Simulation summary

Compound & Space group & Method & Remark & Energy of mixing from NbPd2 and NbCo2 in the Immm structure [meV/atom] \\
\hline
PdCoNb & Imm2, orthorhombic & PBEsol+SOC & doubtful: the cell and its end members may not have kept one structure & 53.33 \\